First-principles data

LuH2O2Cl in P21/m / GGA-PBEsol / ΔHf: -2.1 eV per atom
Ti-Rh-Ni compound TiRhNi2 in I4/mmm / LDA / ΔHf: -0.5 eV per atom
TiTe2 in I4/mmm / MACE-MPA-0 (machine-learned potential) (remark: doubtful: it includes the strain energy of another functional's geometry) / ΔHf: -0.3 eV per atom; vs expt.: TiTe2 (P-3m1): formation enthalpy -50.9 kcal/mol
ordered Hf0.5Zr1.5Au in P4mm / r2SCAN+D3(BJ)-ATM / ΔHf: -0.5 eV per atom
Mg-Y-Au-Cu compound MgYAuCu in F-43m / PET-OMat-S (machine-learned potential) / ΔHf: -0.5 eV per atom
ScZrIr2 in P4/mmm / MACE-MPA-0 (machine-learned potential) (remark: doubtful: it relaxed to a cell whose proportions differ from the given one's by over 8%) / ΔHf: -0.9 eV per atom
lithium tantalum telluride Li3TaTe4 in P-43m / LDA (remark: doubtful: it includes the strain energy of another functional's geometry) / ΔHf: -0.6 eV per atom
BeMg3Se2Te2 in Pmm2 / TM / ΔHf: -0.8 eV per atom
Sc-Li-Ga compound ScLiGa2 in R-3m / PET-MAD-S 1.6 (machine-learned potential) / ΔHf: -0.5 eV per atom
Si2CGe in Fmm2 / HSE (remark: doubtful: it includes the strain energy of another functional's geometry) / ΔHf: 0.4 eV per atom
Ga2S2Se3 in Cm / r2SCAN+D3(BJ) / ΔHf: -0.5 eV per atom
Zr-Ag-Al compound Zr2AgAl in Pmmm / LDA / ΔHf: -0.3 eV per atom
Hf-Co-Zn compound HfCo3Zn2 in P4/mmm / HSE (remark: doubtful: the cell isn't fully relaxed) / ΔHf: -0.2 eV per atom
Ge2NbSi2Ti3 in Pm / r²SCAN / ΔHf: -0.6 eV per atom
indium gallium phosphide In5GaP6 in P3m1 / GGA-PBEsol / ΔHf: -0.2 eV per atom
C4Si3Ti in R3m / rev-vdW-DF2 (remark: doubtful: it includes the strain energy of another functional's geometry) / ΔHf: -0.2 eV per atom
C3Ge7 in Imm2 / LDA (remark: doubtful: it includes the strain energy of another functional's geometry) / ΔHf: 0.6 eV per atom
Ca3Cl3SSe2Tl3 in Cm / LDA / ΔHf: -1.7 eV per atom
MgGeO3 in R32 / GGA-PBEsol / ΔHf: -2.2 eV per atom; vs expt.: MgGeO3 (phase not stated): formation enthalpy -1208.3 kJ/mol (298 K)
hafnium titanium sulfide Hf2TiS6 in P-3m1 / rev-vdW-DF2 / ΔHf: -1.7 eV per atom
CdZn4SeTe4 in R3m / GGA-PBEsol / ΔHf: -0.4 eV per atom
barium sodium gold fluoride BaNaAuF6 in C2 / r2SCAN-L (remark: doubtful: it includes the strain energy of another functional's geometry) / ΔHf: -2.4 eV per atom
CsZnP in P-6m2 / LAK / ΔHf: -0.6 eV per atom
Co3Hf2In3Zn3Zr in Imm2 / GGA-PBEsol / ΔHf: -0.2 eV per atom